According to r2SCAN+U, Ac₂ZnCrO₆ (space group No. 123) has an electrons per atom (filled shells, Zn 3d) of 9.9, a band centre from the valence band top (filled shells, Zn 3d) of -4.90 eV, an electrons per atom (filled shells, Cr 3d) of 3.9, a band centre from the valence band top (filled shells, Cr 3d) of -3.57 eV, an electrons per atom (filled shells, Ac 6d) of 1.0 and a band centre from the valence band top (filled shells, Ac 6d) of -3.55 eV.
According to DFT (r2SCAN), MgRhCu (space group No. 74) has an electrons per atom (filled shells, Rh 4d) of 8.7, a band centre from the Fermi level (filled shells, Rh 4d) of -2.29 eV, an electrons per atom (filled shells, Cu 3d) of 9.7 and a band centre from the Fermi level (filled shells, Cu 3d) of -3.03 eV.
At the DFT (r2SCAN) level, Ni3Cu (space group Imm2) shows an electrons per atom (filled shells, Ni 3d) of 8.8, a band centre from the Fermi level (filled shells, Ni 3d) of -2.10 eV, an electrons per atom (filled shells, Cu 3d) of 9.8 and a band centre from the Fermi level (filled shells, Cu 3d) of -2.99 eV.
At the DFT (r2SCAN) level, KLi4Ag3Cl12 (space group Im-3) shows an electrons per atom (filled shells, K 3p) of 6.0, a band centre from the Fermi level (filled shells, K 3p) of -12.14 eV, an electrons per atom (filled shells, Ag 4d) of 9.4, a band centre from the Fermi level (filled shells, Ag 4d) of -3.80 eV, an electrons per atom (filled shells, Cl 3p) of 5.5 and a band centre from the Fermi level (filled shells, Cl 3p) of -2.31 eV.
At the DFT (r2SCAN) level, Mg₅ZnAl₂ (space group No. 63) shows an electrons per atom (filled shells, Zn 3d) of 10, a band centre from the Fermi level (filled shells, Zn 3d) of -7.94 eV, an electrons per atom (filled shells, Al 3p) of 3.2 and a band centre from the Fermi level (filled shells, Al 3p) of -3.20 eV.
At the DFT (r2SCAN) level, CaRh₂ (space group No. 194) shows an electrons per atom (filled shells, Rh 4d) of 8.5 and a band centre from the Fermi level (filled shells, Rh 4d) of -2.34 eV.
According to r2SCAN+rVV10, Li₂BaSnTe₄ (space group No. 121) has an electrons per atom (filled shells, Ba 5p) of 6.0, a band centre from the valence band top (filled shells, Ba 5p) of -13.19 eV, an electrons per atom (filled shells, Sn 5s) of 1.4, a band centre from the valence band top (filled shells, Sn 5s) of -7.88 eV, an electrons per atom (filled shells, Sn 5p) of 2.3 and an electrons per atom (filled shells, Te 5s) of 1.8.
At the r2SCAN+U level, Mg2VO2(BO3) (space group Pbam) shows an electrons per atom (filled shells, V 3d) of 3.1, a band centre from the valence band top (filled shells, V 3d) of -2.37 eV, an electrons per atom (filled shells, B 2p) of 1.0, a band centre from the valence band top (filled shells, B 2p) of -6.51 eV, an electrons per atom (filled shells, O 2p) of 5.2 and a band centre from the valence band top (filled shells, O 2p) of -4.52 eV.
According to DFT (r2SCAN), Li₂PdO₃ (space group No. 12) has an electrons per atom (filled shells, Pd 4d) of 7.9, a band centre from the valence band top (filled shells, Pd 4d) of -3.71 eV, an electrons per atom (filled shells, O 2p) of 5.0 and a band centre from the valence band top (filled shells, O 2p) of -2.76 eV.
According to DFT (r2SCAN), Ni₅Cu₅Zn₂ (space group No. 12) has an electrons per atom (filled shells, Ni 3d) of 9.0, a band centre from the Fermi level (filled shells, Ni 3d) of -1.49 eV, an electrons per atom (filled shells, Cu 3d) of 9.8, a band centre from the Fermi level (filled shells, Cu 3d) of -3.09 eV, an electrons per atom (filled shells, Zn 3d) of 10 and a band centre from the Fermi level (filled shells, Zn 3d) of -7.55 eV.
At the r2SCAN+U level, kröhnkite (Na₂Cu(SO₄)₂·2H₂O) shows an electrons per atom (filled shells, Cu 3d) of 9.2, a band centre from the valence band top (filled shells, Cu 3d) of -3.20 eV, an electrons per atom (filled shells, H 1s) of 0.4, a band centre from the valence band top (filled shells, H 1s) of -7.50 eV, an electrons per atom (filled shells, S 3p) of 1.2 and a band centre from the valence band top (filled shells, S 3p) of -6.03 eV.
According to DFT (r2SCAN), Ti₅TaRh₂ (space group No. 139) has an electrons per atom (filled shells, Ti 3d) of 2.9, a band centre from the Fermi level (filled shells, Ti 3d) of -1.61 eV, an electrons per atom (filled shells, Ta 5d) of 4.3, a band centre from the Fermi level (filled shells, Ta 5d) of -1.58 eV, an electrons per atom (filled shells, Rh 4d) of 8.3 and a band centre from the Fermi level (filled shells, Rh 4d) of -3.16 eV.
At the DFT (r2SCAN) level, CeGdS₃ (space group No. 62) shows an electrons per atom (filled shells, S 3p) of 4.6 and a band centre from the valence band top (filled shells, S 3p) of -3.06 eV.
According to DFT (r2SCAN), BaAg₆Zn₂ (space group No. 123) has an electrons per atom (filled shells, Ba 5p) of 6.0, a band centre from the Fermi level (filled shells, Ba 5p) of -13.71 eV, an electrons per atom (filled shells, Ag 4d) of 9.9, a band centre from the Fermi level (filled shells, Ag 4d) of -4.83 eV, an electrons per atom (filled shells, Zn 3d) of 10 and a band centre from the Fermi level (filled shells, Zn 3d) of -7.41 eV.
At the DFT (r2SCAN) level, MgIr2In2 (space group Immm) shows an electrons per atom (filled shells, Ir 5d) of 8.3, a band centre from the Fermi level (filled shells, Ir 5d) of -2.39 eV, an electrons per atom (filled shells, In 5s) of 1.2, a band centre from the Fermi level (filled shells, In 5s) of -6.15 eV, an electrons per atom (filled shells, In 5p) of 2.2 and a band centre from the Fermi level (filled shells, In 5p) of -3.68 eV.
At the r2SCAN+rVV10 level, C₁₆H₁₄O₂ (space group No. 4) shows an electrons per atom (filled shells, C 2p) of 2.8, a band centre from the valence band top (filled shells, C 2p) of -4.43 eV, an electrons per atom (filled shells, H 1s) of 0.7, a band centre from the valence band top (filled shells, H 1s) of -5.35 eV, an electrons per atom (filled shells, O 2p) of 4.4 and a band centre from the valence band top (filled shells, O 2p) of -3.52 eV.
At the r2SCAN+rVV10 level, Hf₂Sb₃Te (space group No. 8) shows an electrons per atom (filled shells, Te 5s) of 1.7, a band centre from the Fermi level (filled shells, Te 5s) of -11.86 eV, an electrons per atom (filled shells, Te 5p) of 4.2 and a band centre from the Fermi level (filled shells, Te 5p) of -3.54 eV.
According to DFT (r2SCAN), CaIr₆In₆ (space group No. 71) has an electrons per atom (filled shells, Ir 5d) of 8.1, a band centre from the Fermi level (filled shells, Ir 5d) of -2.51 eV, an electrons per atom (filled shells, In 5s) of 1.1, a band centre from the Fermi level (filled shells, In 5s) of -6.17 eV, an electrons per atom (filled shells, In 5p) of 2.1 and a band centre from the Fermi level (filled shells, In 5p) of -3.78 eV.
At the DFT (r2SCAN) level, AcURu2 (space group R-3m) shows an electrons per atom (filled shells, Ac 6d) of 1.9, a band centre from the Fermi level (filled shells, Ac 6d) of -1.61 eV, an electrons per atom (filled shells, Ac 5f) of 0.3, a band centre from the Fermi level (filled shells, Ac 5f) of -1.74 eV, an electrons per atom (filled shells, U 6d) of 3.1 and a band centre from the Fermi level (filled shells, U 6d) of -2.98 eV.
According to DFT (r2SCAN), Ac₂H₂TeSe (space group No. 164) has an electrons per atom (filled shells, Ac 6d) of 1.9, an electrons per atom (filled shells, Ac 5f) of 0.4, a band centre from the valence band top (filled shells, Ac 5f) of -1.55 eV, an electrons per atom (filled shells, H 1s) of 1.1, a band centre from the valence band top (filled shells, H 1s) of -1.67 eV and an electrons per atom (filled shells, Te 5s) of 1.6.
According to DFT (r2SCAN), CrMnB (space group No. 12) has an electrons per atom (filled shells, Cr 3d) of 5.1, a band centre from the Fermi level (filled shells, Cr 3d) of -2.49 eV, an electrons per atom (filled shells, Mn 3d) of 5.8, a band centre from the Fermi level (filled shells, Mn 3d) of -2.51 eV, an electrons per atom (filled shells, B 2p) of 2.7 and a band centre from the Fermi level (filled shells, B 2p) of -4.51 eV.
According to DFT (r2SCAN), YV₆Sn₂Ge₄ (space group No. 191) has an electrons per atom (filled shells, Y 4d) of 2.4, a band centre from the Fermi level (filled shells, Y 4d) of -2.71 eV, an electrons per atom (filled shells, V 3d) of 4.0, a band centre from the Fermi level (filled shells, V 3d) of -1.66 eV, an electrons per atom (filled shells, Sn 5s) of 1.4 and a band centre from the Fermi level (filled shells, Sn 5s) of -7.73 eV.
At the DFT (r2SCAN) level, Mn2Ni9Sn (space group P4/mmm) shows an electrons per atom (filled shells, Mn 3d) of 5.7, a band centre from the Fermi level (filled shells, Mn 3d) of -2.59 eV, an electrons per atom (filled shells, Ni 3d) of 8.8, a band centre from the Fermi level (filled shells, Ni 3d) of -2.07 eV, an electrons per atom (filled shells, Sn 5s) of 1.5 and a band centre from the Fermi level (filled shells, Sn 5s) of -8.71 eV.
According to DFT (r2SCAN), Ni₂Pt₂Cu (space group No. 71) has an electrons per atom (filled shells, Ni 3d) of 8.8, a band centre from the Fermi level (filled shells, Ni 3d) of -2.00 eV, an electrons per atom (filled shells, Pt 5d) of 9.0, a band centre from the Fermi level (filled shells, Pt 5d) of -3.62 eV, an electrons per atom (filled shells, Cu 3d) of 9.7 and a band centre from the Fermi level (filled shells, Cu 3d) of -2.68 eV.
According to DFT (r2SCAN), Rb₃In₃SnO₈ (space group No. 166) has an electrons per atom (filled shells, Rb 4p) of 5.9, a band centre from the valence band top (filled shells, Rb 4p) of -9.64 eV, an electrons per atom (filled shells, In 5s) of 0.6, a band centre from the valence band top (filled shells, In 5s) of -4.03 eV, an electrons per atom (filled shells, In 5p) of 0.7 and a band centre from the valence band top (filled shells, In 5p) of -2.35 eV.
At the DFT (r2SCAN) level, Zr₃InS (space group No. 63) shows an electrons per atom (filled shells, Zr 4d) of 3.1, a band centre from the Fermi level (filled shells, Zr 4d) of -1.99 eV, an electrons per atom (filled shells, In 5s) of 1.2, a band centre from the Fermi level (filled shells, In 5s) of -5.92 eV, an electrons per atom (filled shells, In 5p) of 2.5 and a band centre from the Fermi level (filled shells, In 5p) of -2.05 eV.
At the r2SCAN+rVV10 level, C₁₆H₁₂MnN₂O₄ (space group No. 2) shows an electrons per atom (filled shells, N 2p) of 3.3, a band centre from the valence band top (filled shells, N 2p) of -5.16 eV, an electrons per atom (filled shells, H 1s) of 0.6, a band centre from the valence band top (filled shells, H 1s) of -7.00 eV, an electrons per atom (filled shells, Mn 3d) of 5.2 and a band centre from the valence band top (filled shells, Mn 3d) of -1.70 eV.
According to DFT (r2SCAN), BaTm₂ZnO₅ (space group No. 62) has an electrons per atom (filled shells, Ba 5p) of 5.9, a band centre from the valence band top (filled shells, Ba 5p) of -11.33 eV, an electrons per atom (filled shells, Tm 5d) of 1.3, a band centre from the valence band top (filled shells, Tm 5d) of -3.01 eV, an electrons per atom (filled shells, Zn 3d) of 9.9 and a band centre from the valence band top (filled shells, Zn 3d) of -5.16 eV.
At the DFT (r2SCAN) level, Rh₅Ge₂Si (space group No. 55) shows an electrons per atom (filled shells, Si 3p) of 2.6 and a band centre from the Fermi level (filled shells, Si 3p) of -4.56 eV.
At the DFT (r2SCAN) level, BaNbO₂(AsO₄) (space group No. 14) shows an electrons per atom (filled shells, As 4p) of 1.2, a band centre from the valence band top (filled shells, As 4p) of -4.53 eV, an electrons per atom (filled shells, O 2p) of 5.0 and a band centre from the valence band top (filled shells, O 2p) of -1.97 eV.
At the r2SCAN+rVV10 level, Sc₄Bi₂SbAs (space group No. 10) shows an electrons per atom (filled shells, As 4p) of 4.1 and a band centre from the Fermi level (filled shells, As 4p) of -2.94 eV.
At the r2SCAN+U level, CuCrF₅ (space group No. 15) shows an electrons per atom (filled shells, Cu 3d) of 9.1, a band centre from the valence band top (filled shells, Cu 3d) of -3.61 eV, an electrons per atom (filled shells, Cr 3d) of 3.8, a band centre from the valence band top (filled shells, Cr 3d) of -2.15 eV, an electrons per atom (filled shells, F 2p) of 5.7 and a band centre from the valence band top (filled shells, F 2p) of -3.75 eV.